DFT results

amorphous form of InGaZnO4, Ga atom (bonded to 4 O; 3.25 Å from the defect) at interstitial H (charge +1; as a hydroxyl; nearest metals Ga at 2.4 Å, Ga at 2.7 Å, Zn at 2.7 Å, Ga at 2.8 Å and Ga at 3.2 Å) by r²SCAN (remark: not checked against measurements; a learned potential made the glass; includes a lasting rearrangement of the glass; without the cell's charged background, about 0.2 eV higher per unit of positive charge; with the core hole its sign may differ) => initial-state Ga 1s core-level binding energy shift relative to the Ga average in the defect-free film 0.03 eV, initial-state Ga 1s core-level shift (CLS) from the same atom's binding energy in the pristine structure 0.01 eV
H-terminated Si(111) with one H per top-layer Si atom, simulation cell with a 1.15 nm² cross-section parallel to the surface by HSE06//r2SCAN+rVV10 => E_HOMO of the slab (vs. vacuum level) -5.15 eV, conduction band minimum of the slab relative to vacuum -3.44 eV
(101)-oriented alpha-cristobalite SiO2 with a silanol number of 4.9 OH/nm2 (all single silanols), reaction O-H* + GeCl4 → O-GeCl3* + HCl (first ligand exchange), calculated in a cell of 1.63 square nanometers by transition-state theory on r2SCAN+rVV10 (remark: this method missed its lab check on barriers; a higher saddle may lie on the way) => log10 of the rate constant (s⁻¹) for reaction from the adsorbed state at 300 °C 4.8, log10 of the rate constant (s⁻¹) for reaction from the adsorbed state at 400 °C 5.8
Mo solute at the (10-11)[1-210] STGB in hcp Ru, on Ru sites, solute coverage 7.6 atoms/nm² by r²SCAN => nearest-neighbor Mo-Ru distance (shortest) 2.61 Å, closest Mo-Mo approach 2.70 Å, net Bader charge of the Mo solute atom 0.71 e, solute-induced expansion normal to the boundary (relative to the clean boundary) 0.09 Å
tetragonal HfO2, Si_Hf by HSE (remark: this charge state isn't settled) => d_min(Si–O), q = +4 1.68 Å, magnitude of the Si displacement from its lattice site for defect charge +4 0.11 Å, d_min(Si–O), q = 0 1.68 Å, magnitude of the Si displacement from its lattice site for defect charge 0 0.00 Å, d_min(Si–O), q = -2 1.65 Å, magnitude of the Si displacement from its lattice site for defect charge -2 0.11 Å